We ran PBE0-D3(BJ)/SMD//B3LYP-D4 on the aqueous cleavage of the Mo-O bond of MoO2(OH)-OMoO2OH (a cluster model of MoO3) by HF2⁻ (2 further explicit waters, etchant at 1 mol/L, an alternative to the lowest path found, a path on which the metal first binds the new group) (remark: this method missed its lab check; the metal has fewer neighbors than in many solids, so may react far more easily than its film; the metal may hold too few waters; ωB97M-V's barriers on metals are below measured ones; forms with a further bridge, which can be much lower, were left out) and found that its activation free energy at 25 °C (largest rise from the reactants or any earlier minimum) is 27.9 kJ mol⁻¹.
When a Zn dopant on an Al site complexed with a Zn dopant on an Al site in w-aluminium nitride (charge 0, spin 1, about Cs symmetry, nucleus: Al with 4 N at 1.87 to 1.90 Å, 2.91 Å from the atom with the most spin) is calculated with hybrid DFT (HSE06) (remark: sensitive to the k-mesh), the quadrupole coupling constant C_Q(²⁷Al) is 4.33 MHz, the nuclear quadrupole coupling asymmetry η is 0.37, the Voronoi spin population of the atom is -0.003 electrons, the s-orbital spin population in the atom's PAW sphere is -0.002 electrons, the local p-channel spin population (PAW-sphere projection) is -0.005 electrons and the atomic d spin population ρ_d (PAW sphere) is 0.003 electrons.
We ran rev-vdW-DF2 on the reaction Cu(Me-amd)* → Cu* + Me-amd* on Al-terminated θ-CuAl2(001) precovered with 21.9 Cu per nm² (1.46 nm² cell, Me-amd: N,N'-dimethylacetamidinate) (remark: this method missed its lab check on clean surfaces' barriers; the layer has a lower arrangement that the search missed; the barrier may be too high, as the path starts above the reactants' lowest state; the surface itself rearranges; counts from the reactant's rearranged layer; the top may be too high, as its layer is in a higher form than the reactant's; the layer is metastable; the clean surface was searched harder than the layer; the clean surface's value is doubtful) and found that its change in transition-state energy from the clean surface, with both energies relative to the gas is 0.41 eV.
We ran r²SCAN+rVV10 on the band of the antisymmetric C-H stretch of CH3 bonded to C (6 modes per cell) at the reacting site after the step Cu(acac)2 → Cu(acac)* + acac* on clean Ru(0001) surface (1.0 nm² cell) (remark: such values missed their lab check in r2SCAN+rVV10; the product may have lower forms) and found that its lowest harmonic frequency in the band is 3049 cm⁻¹ and its highest harmonic frequency in the band is 3141 cm⁻¹.
We ran hybrid DFT (HSE06) on a Si dangling bond (backed by one Ge, one O and one Si) with Sb in place of the Si near the interface of HfO2/SiO2 on Si0.5Ge0.5(001) strained to Si (0.6 Å into the Si0.5Ge0.5 from interface 1, the upper (001) face of Si0.5Ge0.5 against SiO2) (remark: one site in one model; shallow levels aren't counted) and found that its defect charge q stable over the whole Si₀.₅Ge₀.₅ bandgap is 0.00 e.
When a B vacancy defect complexed with a C dopant on a B site in h-boron nitride (at the measured lattice, charge 0, spin 1, about Cs symmetry, nucleus: B with 3 N at 1.40 to 1.46 Å, 1.4 Å from the atom with the most spin) is calculated with r²SCAN on HSE06 geometries (remark: not fully relaxed; in a test radical the isotropic part was over 25% off the all-electron value), the isotropic ¹¹B hyperfine coupling constant is -7.32 MHz and the b(¹¹B) (A∥ = a + 2b) is 3.33 MHz.
We ran DFT-PBEsol on copper diffusion along the Σ5 (310)[001] symmetric tilt grain boundary in fcc aluminum (remark: the same calculation in r2SCAN missed its lab check) and found that its diffusion barrier of the Cu_AlV_Al pair along [001] is 0.71 eV, its diffusion barrier of the Cu_AlV_Al pair along [1-30] is 0.80 eV, its energy barrier for Cu interstitial or interstitialcy migration along [001] is 0.64 eV and its energy barrier for Cu interstitial or interstitialcy migration along [1-30] is 1.26 eV.
We ran optB88-vdW//rev-vdW-DF2 on CH3 adsorbed on Si-terminated CoSi2(111) precovered with 6.3 CH2CHCH2 per nm² (1.12 nm² cell) (remark: the same calculation in rev-vdW-DF2 missed its lab check on clean surfaces; the surface itself rearranges; the search may have missed a lower arrangement of the layer) and found that its binding energy to the surface (negative if bound) is -2.05 eV and its coverage-induced change in adsorption energy from the clean surface (positive if weaker) is 0.27 eV.
We ran ωB97M-V without VV10//ωB97X-D3(BJ) on gaseous S(NEt2)2 (name: bis(diethylamido)sulfur) and found that its dipole moment μ is 1.75 D.
We ran rev-vdW-DF2 on the band of the bend of IrH bonded to 9 Ir (the lower in wavenumber of 2 such; one mode per cell) at the reacting site after the step Pt(MeCp)Me3 → C9H15Pt* + H* (Pt(MeCp)Me3 dissociates at a C-H bond of the ring's methyl) on bare Ir(111) (1.0 nm² cell) (remark: such values missed their lab check in r2SCAN+rVV10; the product may have lower forms) and found that its harmonic frequency is 391 cm⁻¹.
When the gas-phase ligand exchange MoO2F2 + SiH(CH3)3 → MoH(O)2F + SiF(CH3)3 is calculated with ωB97M-V//ωB97X-D3(BJ) (remark: not checked against measurements), the enthalpy barrier at 298 K with respect to the free reactants on the singlet potential energy surface is 40.8 kJ mol⁻¹.
We ran HSE06 on r²SCAN geometries on an interstitial Ag solute atom in hydrogen-containing amorphous silicon nitride (SiN:H, 20% H) (charge 0, mean over cells' lowest sites) (remark: not checked against measurements; the glass is a bond-switching model; the glass settled further in some cells) and found that its solution energy relative to a free silver atom is -0.15 eV.
When InAlP2 (P-4m2) with Mg on 3.12% of the In sites (3.4×10²⁰ cm⁻³) (ordered alloy, periodic array of neutral dopants, at the undoped r2SCAN lattice, no spin-orbit coupling) is calculated with DFT (r2SCAN) (remark: the same calculation in HSE06 missed its lab check), the optical effective mass of the undoped host at the same hole concentration in the rigid-band approximation is 0.589 m₀ and the unscreened free-carrier plasma energy from rigid emptying of the undoped host's valence bands to the same hole concentration is 0.893 eV.
We ran ωB97M-V/SMD//B3LYP-D4 on the first intermediate in the aqueous oxidation of the Si-C bond of Si(OH)F2-CH2SiH3 (a cluster model of SiC or SiCO) by peracetic acid (3 further explicit waters, etchant at 1 mol/L, multistep oxidation; at this point: adduct) and found that its Wiberg bond order between the central Si and the leaving C is 0.75, its partial charge on the central Si from IAO population analysis is 1.87 e and its q_IAO(leaving C) is -1.12 e.
We ran r²SCAN+rVV10 on the reaction O-Ge(OMe)3* + Se(SiMe3)2 → O-Ge(OMe)2(Se(SiMe3))* + SiMe3(OMe) (ligand swap with a co-reactant; following O-H* + Ge(OMe)4 → O-Ge(OMe)3* + MeOH; the grafted Ge is bonded to one O of the surface) on (101)-oriented alpha-cristobalite SiO₂ with a silanol number of 4.9 OH/nm2 (all single silanols) (1.63 nm² cell) (remark: so low a frequency is only rough) and found that its lower bound for the imaginary frequency ν‡ at the saddle point is 37 cm⁻¹.
When a Zr dopant on an Al site complexed with a Zn dopant on an Al site in alpha-aluminum(III) oxide in No. 167 (charge 0, atom: Zn with 6 O at 1.91 to 2.30 Å, part of the defect) is calculated with r²SCAN ΔSCF (remark: such values missed their lab check, which had only other elements), the Zn 2p XPS chemical shift vs. Zn on the Al site (q = -1) is 0.71 eV, the Zn 2p BE shift due to initial-state effects, relative to the Zn-on-Al defect at q = -1 is 0.84 eV and the final-state contribution to the Zn 2p core-level shift relative to Zn on the Al site in charge state -1 is -0.13 eV.
We ran transition-state theory on RPBE//r²SCAN+rVV10 on the etch step (*N)2(*NH)Si(OCH3) + HCl(g) → (*N)2(*NH)SiCl + CH3OH(g) (HCl replacing OCH3) on β-Si₃N₄(0001) slab capped with 6.0 NH₂/nm² and 6.0 NH/nm² (1.50 nm² cell) (remark: r2SCAN+rVV10 missed its lab check on barriers; a higher saddle may lie on the way; the saddle may be that of another motion) and found that its log10 of the rate of passage through the TS in s⁻¹ per free site from the gas-phase reactant at 1 Torr and 250 °C is -10.7 and its log10 of the rate of passage through the TS in s⁻¹ per free site from the gas-phase reactant at 1 Torr and 600 °C is -5.0.
When a Ga vacancy defect complexed with a Si dopant on a Ga site in zincblende gallium monophosphide in No. 216 (charge 0, spin 1, about Cs symmetry, nucleus: P with 4 Ga at 2.36 to 2.38 Å, 3.84 Å from the atom with the most spin, mean of 2 alike) is calculated with hybrid DFT (HSE06) (remark: the isotropic part lacks core polarization), the ³¹P principal hyperfine coupling constant (smallest in magnitude) is 8.87 MHz, the ³¹P principal hyperfine coupling constant (intermediate in magnitude) is 9.32 MHz and the largest-magnitude principal value of the ³¹P hyperfine tensor is 35.6 MHz.
When the gas-phase dissociation CoF(iPr-amd) → Co(iPr-amd) + F (iPr-amd: N,N'-diisopropylacetamidinato) is calculated with ωB97M-V//ωB97X-D3(BJ) (remark: not checked against measurements), the BDE(0 K) is 5.63 eV.
We ran CCSD(T) with measured sublimation enthalpies and rev-vdW-DF2's formation energy of the solid on MoI₄(g) + 2 SiH₄(g) → MoSi₂(s) + 4 H₂(g) + 2 I2(g) and found that its Δ_rH(298 K) is -1.53 eV.
We ran HSE06 on r²SCAN+rVV10 geometries on polar orthorhombic (Pca21) Hf₀.₂₅Zr₀.₇₅O₂ with Si on 3.12% of the cation sites (stress-free, one quasi-random Zr24Hf7SiO64 cell, uniform polarization reversal with oxygen crossing the cation planes, through Pbcm) (remark: not checked against measurements) and found that its energy barrier to polarisation reversal, ΔE_b is 180.9 meV per formula unit.
We ran PBEsol on r²SCAN geometries on Ag impurity in titanium disilicide in No. 63 (rich limits set by the pure elements or spontaneous vacancies, ignoring other compounds) (remark: not checked against measurements) and found that its equilibrium interstitial diffusion activation energy Q in the Ti-rich limit, measured from its lowest-energy site is 6.34 eV and its equilibrium interstitial diffusion activation energy Q in the Si-rich limit, measured from its lowest-energy site is 5.33 eV.
When a Zn atom (bonded to 4 O; 4.00 Å from the defect) at an O vacancy holding one H (charge -1; as H on metal; the missing O was bonded to 1 In, 1 Ga and 2 Zn; nearest metals Ga at 2.0 Å, Zn at 2.1 Å, Zn at 2.1 Å, In at 2.5 Å and Ga at 3.3 Å) in amorphous multicomponent oxide with In, Ga and Zn cations in a mole ratio of 3:1:2 is calculated with LAK on r²SCAN geometries (remark: such values missed their lab check; a learned potential made the glass; it may ionize in a larger cell; metals trap two of the electrons, and in HSE06 such forms are almost never as stable as charge +1), the ⁶⁷Zn C_Q is 22.3 MHz.
We ran rev-vdW-DF2 on r²SCAN+rVV10 geometries on one HF molecule in amorphous SiOₓ with x = 1.5 (modelled as Si44O66) (at one cell's lowest site, centred 2.42 Å from the nearest atom of the undisturbed glass, closest contact H to O 1.48 Å) (remark: not checked against measurements; the glass is a bond-switching model) and found that its solution energy E_sol (gas-phase reference, negative = bound) is -0.49 eV.